First-principles data

We ran r2SCAN ΔSCF on r2SCAN+rVV10 geometries on a Cl atom (in Cl3Hf; bonded to Hf; one of 3 alike) of the adsorbed product of the step N-H* + HfCl4 → N-HfCl3* + HCl on Si(100)(2×1) with 0.5 ML NH2 and 0.5 ML H paired on each dimer, with NH2 confined to one side of the row (adsorbed at an areal density of 0.85/nm²) (remark: its lab check passed, but had no case like this; the product may have lower forms) and found that its Cl 2p3/2 BE (vs. E_vac of the adsorbate-free surface, one-point calibration to experiment) is 202.58 eV.
When SnO2 (P42/mnm) with Ge on 3.12% of the Sn sites (8.6×10²⁰ cm⁻³) (periodic array of neutral dopants, at the undoped r2SCAN lattice, no spin-orbit coupling) is calculated with r2SCAN (remark: not checked against measurements), the dopant scattering strength for electrons 1.28 eV from the band edge at scattering vector 0.66 Å⁻¹, as rms matrix element times cell volume is 20 eV Å³.